{"compound": "CSi7", "space_group": "No. 25", "method": "DFT (PBEsol)", "mean atomic volume [Å3/atom]": 17.1}
{"compound": "ordered Sn0.125Ge0.625Si0.25", "space_group": "No. 156", "system": "P3m1 atomic arrangement with 20% mixed pairs", "method": "r2SCAN meta-GGA", "mean atomic volume [Å3/atom]": 23.4}
{"compound": "BaHf2O6Sr", "space_group": "No. 123", "method": "MS2", "electron effective mass m* [m_e]": 0.46}
{"compound": "Hg4S5Se3Zn4", "space_group": "No. 8", "system": "uniaxial strain ε = +3% along [100]", "method": "Stillinger-Weber (force field)", "mean atomic volume [Å3/atom]": 23.8}
{"compound": "Co2PtNiSi4", "space_group": "Pm", "system": "+1% biaxial strain in the (010) plane", "method": "DFT (PBEsol)", "mean atomic volume [Å3/atom]": 12.4}
{"compound": "MgI2", "space_group": "R-3m", "system": "+3% biaxial strain in the (0001) plane", "method": "HSEsol", "calculated band gap Eg [eV]": 3.91}
{"compound": "H3MgTi", "space_group": "No. 63", "method": "PW91", "calculated band gap Eg [eV]": 0.00}
{"compound": "NiAs-type PtSb", "method": "r2SCAN meta-GGA", "remark": "without LO-TO splitting", "highest phonon wavenumber at q = 0 (without LO–TO splitting) [cm⁻¹]": 179}
{"compound": "CaHf2O6Pb", "space_group": "No. 123", "system": "at p = 1.5 GPa", "method": "DFT (PBE)", "remark": "doubtful", "directional harmonic mean hole mass ⟨1/mh*⟩⁻¹ [m_e]": 1.476}
{"compound": "alpha-Cl3Mo", "method": "r2SCAN+rVV10", "magnetic moment per atom [μ_B/atom]": 0.00}
{"compound": "CoPdSi2", "space_group": "No. 4", "system": "-1.5% (001) biaxial strain", "method": "PET-OMat-S (machine-learned potential)", "strain energy [meV/atom]": 3.099, "mean in-plane normal stress in the tension-positive convention [GPa]": -2.604}
{"compound": "CdIn4MgS8", "space_group": "No. 216", "method": "HSE06@PBE", "calculated band gap Eg [eV]": 2.41}